Calculated properties

| Compound | Space group | Case | Functional | Remark | Result |
|---|---|---|---|---|---|
| Ni2Fe3Mn2 | C2/m | (100) facet, film thickness 14.8 Å | HSE | not the ground state | density of states within about 0.2 eV of the Fermi energy 0.306 states/eV per atom; spin polarisation near the Fermi level -32.57 %; largest atomic spin magnetic moment 3.739 μB |
| tetragonal cerium dicarbide | I4/mmm | (110) facet, film thickness 7.9 Å | HSE | - | density of states within about 0.2 eV of the Fermi energy 0.806 states/eV per atom |
| LaIr2PdAl4 | R-3m | - | r2SCAN+SOC | - | density of states within about 0.2 eV of the Fermi energy 0.365 states/eV per atom |
| HfZrTaS6 | P312 | sheet, 2 layers | TM | - | density of states within about 0.2 eV of the Fermi energy 0.416 states/eV per atom |
| Sr2Ag2In | - | (101) film, about 9 Å thick (on the ordered crystal's own axes), with Ba for the outermost Sr | HSE | - | density of states within about 0.2 eV of the Fermi energy 0.524 states/eV per atom |
| Pd8Si2S | C2/m | (110) surface, 3.8 Å film | TM | - | density of states within about 0.2 eV of the Fermi energy 0.496 states/eV per atom |
| ZnSn2Bi | R3m | - | GGA-PBEsol | - | density of states within about 0.2 eV of the Fermi energy 0.410 states/eV per atom; mean Fermi velocity ⟨vF⟩ 8.782 10⁵ m/s |
| Y4N3 | R-3m | (11-20) facet, film thickness 3.5 Å | GGA-PBEsol | - | density of states within about 0.2 eV of the Fermi energy 0.632 states/eV per atom |
| Au3Sn2Sb2 | C2/m | (110) surface, 4.0 Å film | HSE | doubtful | density of states within about 0.2 eV of the Fermi energy 0.392 states/eV per atom |
| RhIr3 | P63/mmc | (0001) facet, film thickness 11.0 Å | HSEsol | - | density of states within about 0.2 eV of the Fermi energy 0.844 states/eV per atom |
| Ga2Pd4LaCa | - | (11-20) surface slab, ~9 Å thick, outermost Ca replaced by Ba | r²SCAN | - | density of states within about 0.2 eV of the Fermi energy 0.575 states/eV per atom |
| Sn4AuSb | C2/c | (001) facet, film thickness 8.8 Å | HSE | - | density of states within about 0.2 eV of the Fermi energy 0.414 states/eV per atom |
| La2CaTe3 | - | (10-10) surface slab, around 12 Å thick, {211} surface in the parent cubic setting | HSE | - | density of states within about 0.2 eV of the Fermi energy 0.588 states/eV per atom |
| Al4NiIr2Ru | P4mm | - | HSE | - | density of states within about 0.2 eV of the Fermi energy 0.155 states/eV per atom |
| In5Ti2 | P4/mbm | (100) facet, film thickness 14.9 Å | LDA | - | density of states within about 0.2 eV of the Fermi energy 0.901 states/eV per atom |
| YRu4Sn6 | I-42m | (001) surface, 4.9 Å film | HSE | doubtful | density of states within about 0.2 eV of the Fermi energy 0.763 states/eV per atom |